First-principles data

crystal & space group & system & theory & mean atomic volume [Å^3/atom] \\
\hline
Ag2SnBiTe4 & Cmmm & - & PBEsol & 27.8 \\
monoclinic W5Mo7 & P2/m, no. 10 & (001)-plane biaxial strain: +2% & r2SCAN & 16.2 \\